DFT results

At the HSE level, the Li_Ga-Hf_Ga complex in monoclinic gallium oxide (charge +1, spin 1, on the Ga site with 4 O at a mean 1.84 Å and the Ga site with 6 O at a mean 2.00 Å, about C1 symmetry, nucleus: Ga with 6 O at 1.92 to 2.09 Å, 2.02 Å from the atom with the most spin) (remark: the isotropic part lacks core polarization) shows an A_iso(⁶⁹Ga) of -32.0 MHz and a dipolar hyperfine coupling T(⁶⁹Ga) (A∥ = A_iso + 2T) of -0.30 MHz.
At the HSE level, the V_N-Zn_Ga complex in gallium nitride (GaN) (charge +1, spin 1/2, about Cs symmetry, nucleus: Ga with 4 N at 1.93 to 2.00 Å, 5.28 Å from the atom with the most spin, mean of 2 alike) (remark: this charge is never the stable one; rough, as it's sensitive to the k-mesh; the isotropic part lacks core polarization) shows an A_iso(⁶⁹Ga) of 19.0 MHz and a dipolar hyperfine coupling T(⁶⁹Ga) (A∥ = A_iso + 2T) of 1.65 MHz.